Q: What does PBEsol give for Cu_Zn in Sr4Zn (space group I4/mmm, #139) (1 in 5)?
A: The energy of substitution is 0.56 eV.

Q: What does HSE06 give for Sb_Te (site 1 of 2) in a sheet of As2STe2 (1 in 12) (remark: doubtful: it includes the strain energy of another functional's geometry)?
A: The energy of substitution is 0.75 eV.